Simulation summary

an extra Pt atom in amorphous W2C (relaxed from the largest voids, mean over sites) was studied in PBEsol on r²SCAN geometries (remark: the same calculation in r2SCAN missed its lab check; a learned potential made the glass; an estimate, as the glass settled further at some sites; single hops understate the barrier to diffusion), where its solution energy at the easiest hop's saddle (against bulk Pt) equals 2.82 eV.
Within TASK, N_O-F complex near the a-Al₂O₃/a-InGaZnO₄ interface (d_int = 0.2 Å (in a-InGaZnO₄, from interface #1)) (remark: one site in one model; a metastable level in HSE06; its depth differs with its charge; the same calculation in HSE06 missed its lab check) is found to have a transition level above valence band of amorphous InGaZnO4 (+1/0) of 1.16 eV.
Within DFT (PBEsol), the band of the O-H stretch of OH bonded to Si (the lower in wavenumber of 2 such; 2 modes per cell) at the reacting site after the step O-HfCl3* + Me2NNH2 → O-HfCl2(NHNMe2)* + HCl (earlier: HfCl4 binds at O-H and loses Cl as HCl) on hydroxylated α-cristobalite SiO₂(101) (single silanols, 4.9 OH/nm²) (in-plane cell area of 1.6 nm²) (remark: not checked against measurements; the product may have lower forms) is found to have an infrared intensity (per cell, field normal to the surface) of 17 km/mol.
Within DD-r²SCAN, a vacancy of Se in zinc-blende ZnSe (space group F-43m) (in its lowest form at each charge) (remark: not checked against measurements) is found to have a lowest principal value of the elastic dipole (positive if it expands the crystal) (charge 0) of -12.7 eV, a middle principal value of the elastic dipole (positive if it expands the crystal) (charge 0) of -12.7 eV and a highest principal value of the elastic dipole (positive if it expands the crystal) (charge 0) of -4.9 eV.
Within binary-encounter-Bethe (BEB) theory on G0W0 levels//ωB97X-D3(BJ), gaseous SnCl2(OH)2 (name: dichlorodihydroxotin) (remark: not checked against measurements) is found to have an electron-impact ionization rate coefficient (Maxwellian electrons, kT = 2 eV) of 1.6e-16 m³/s, an electron-impact ionization rate coefficient (Maxwellian electrons, kT = 3 eV) of 1.8e-15 m³/s, an electron-impact ionization rate coefficient (Maxwellian electrons, kT = 5 eV) of 1.5e-14 m³/s and an electron-impact ionization rate coefficient (Maxwellian electrons, kT = 10 eV) of 8.5e-14 m³/s.
oxygen vacancy (V_O) in the vicinity of the HfSiO₄/Si(001) interface (interface 1: HfSiO₄/top Si(001) face, depth into amorphous HfSiO₄: 4.0 Å, site coordination: 2 Hf + 1 Si) was studied in DFT (r2SCAN) (remark: one site in one model; includes a wider rearrangement of the stack; a nearby site is lower; a lower state of another sort isn't counted; the defect moves or rebonds away from this site; not converged with the cell's size; a lower structure may be missing; the same calculation in HSE06 missed its lab check), where its effective correlation energy U (charge +1) equals 0.36 eV.
O on Sb's site at the Sb core of the 90° Shockley partial in GaSb (space group F-43m) (Burgers vector 1/6⟨112⟩, line along ⟨110⟩, glide plane (111), core structure: glide set, with the double-period reconstruction, one defect per 17.3 Å of line) was studied in HSE06 on r²SCAN geometries (remark: the same calculation in r2SCAN missed its lab check in Si; includes the potential of a charged line, which depends on the cell; an electronic state is unsure), where its binding energy to the dislocation (positive if they attract, charge -1) equals 1.94 eV.
Within HISS, an As vacancy with added NH near the interface of Al2O3 on cation-terminated In0.5Ga0.5As(001) (2.0 Å from interface 1 into the In₀.₅Ga₀.₅As, whose upper (001) face is cation-terminated and abuts Al₂O₃) (remark: one site in one model; shallow levels aren't counted) is found to have a stable charge across the gap of In0.5Ga0.5As of 1 e.